Simulation summary

Within MACE-MPA-0 (machine-learned potential), CuIn4 [P4/nbm] is found to have a formation energy of 0.01 eV per atom.

Within r2SCAN+SOC, Pb5S2SeTe2 [C2/m] (remark: doubtful: it includes the strain energy of another functional's geometry) is found to have a formation energy of -0.48 eV per atom.

Ti5TaIn4 [P4/mmm] was studied in r2SCAN+D3(BJ)-ATM (remark: doubtful: it includes the strain energy of another functional's geometry), where its formation energy equals -0.20 eV per atom.

ordered Ba0.75Sr0.25O2 [Fmmm] was studied in SevenNet-l3i5 (machine-learned potential), where its formation energy equals -1.83 eV per atom.

Within N12, ordered Hf0.5Ti0.5Si2 [Pmma] (remark: doubtful: it includes the strain energy of another functional's geometry) is found to have a formation energy of -0.84 eV per atom.

Within DFT (PBEsol), AgLi2AsSe4 [I-42m] is found to have a formation energy of -0.46 eV per atom.

In2Mg7 [P-31m] was studied in DFT (PBEsol), where its formation energy equals -0.05 eV per atom.

Within r2SCAN meta-GGA, SnGaTi4 [P-6m2] is found to have a formation energy of -0.40 eV per atom.